Computed values

We ran HSE06-D3(BJ)//r²SCAN+rVV10 on the etch step (*Si)3SiCl + H2O(g) → (*Si)2SiCl(OH) + *SiH (H2O breaking the Si-Si back bond) on (111) surface of silicon with every outermost atom terminated by a single chlorine atom (lateral cell size: 1.15 nm²) (remark: its k-points omit Γ, so the gap may be too wide) and found that its theoretical Eg of the thin slab before reaction, surface states included is 1.76 eV, its pre-reaction highest occupied energy level of the slab with respect to vacuum is -6.33 eV, its vacuum-referenced lowest unoccupied eigenvalue of the slab prior to the step is -4.57 eV and its theoretical E_gap (thin slab, incl. surface states, products adsorbed) is 1.85 eV.
When the reaction Mg-O-H* + SiH3(NiPr2) → Mg-O-SiH3* + HNiPr2 (next cycle's ligand exchange; following O-H* + MgCp2 → O-Mg(C5H5)* + CpH and then O-Mg(C5H5)* + H2O → O-Mg(OH)* + CpH; the grafted Mg is bonded to two O and one OH of the surface) on α-cristobalite SiO2(101) slab with 4.9 single Si–OH groups per square nanometer of surface (computational cell spanning 1.63 nm^2) is calculated with HSE06-D3(BJ)//r²SCAN+rVV10 (remark: the reference surface relaxed to a lower form; the starting fragment isn't quite the equation's; the surface rearranged as it relaxed), the theoretical thin-slab Eg including surface states prior to reaction is 6.38 eV, the vacuum-aligned highest occupied eigenvalue of the initial slab is -7.51 eV, the lowest unoccupied eigenvalue of the slab prior to the step (E_vac = 0) is -1.13 eV, the theoretical final-state band gap Eg of the thin slab (with surface states, without any gas-phase product) is 6.50 eV, the energy of the slab's highest occupied state with respect to vacuum after reaction and desorption of any gaseous byproduct is -7.75 eV and the energy of the slab's lowest unoccupied state relative to the vacuum level after reaction and removal of any gas-phase product is -1.25 eV.
When the etch step (*GeH)(*Si)2Si(OH) + HBr(g) → (*GeH)(*Si)2SiBr + H2O(g) (HBr replacing OH) on Si0.5Ge0.5(100) surface with OH on the Si atom and H on the Ge atom of every dimer, on alternating sides of the dimer row (Si site with initial bond lengths Si–O 1.66 Å, Si–Si 2.35 and 2.36 Å, Si–Ge 2.47 Å, cleavage of the 1.66 Å bond, 1.22 nm² surface cell) is calculated with HSE06-D3(BJ)//r²SCAN+rVV10 (remark: its k-points omit Γ, so the gap may be too wide; one random arrangement of the alloy), the theoretical Eg of the thin slab before reaction, surface states included is 1.89 eV, the pre-reaction highest occupied energy level of the slab with respect to vacuum is -4.99 eV, the vacuum-referenced lowest unoccupied eigenvalue of the slab prior to the step is -3.10 eV, the theoretical band gap of the thin slab at the transition state, including surface states is 1.85 eV, the theoretical electronic gap of the thin product slab (surface states included, no gas-phase products present) is 1.91 eV and the slab HOMO energy vs. vacuum after reaction, with any gas-phase product removed is -5.21 eV.
We ran HSE06-D3(BJ)//r²SCAN+rVV10 on the reaction Ti(NMe2)3* → Ti(NMe2)2* + NMe2* (further dissociation; following Ti(NMe2)4 → Ti(NMe2)3* + NMe2*; the grafted Ti is bonded to three N of the surface) on bare β-Si3N4(0001) (computational cell spanning 1.50 nm^2) and found that its theoretical energy gap of the thin slab including surface states with the products bound to the surface is 2.09 eV.
We ran HSE06-D3(BJ)//r²SCAN+rVV10 on the etch step (*Ge)GeF3 + HF(g) + H2O(g) → *GeH + GeF4(g) + H2O(g) (HF breaking the last Ge-Ge back bond, with H2O as the proton's relay; once the site has reacted with 2 HF) on (111) surface of germanium with every outermost atom terminated by a single hydrogen atom (lateral cell size: 1.25 nm²) (remark: its k-points omit Γ, so the gap may be too wide) and found that its theoretical Eg of the thin slab before reaction, surface states included is 1.85 eV, its pre-reaction highest occupied energy level of the slab with respect to vacuum is -5.63 eV and its vacuum-referenced lowest unoccupied eigenvalue of the slab prior to the step is -3.78 eV.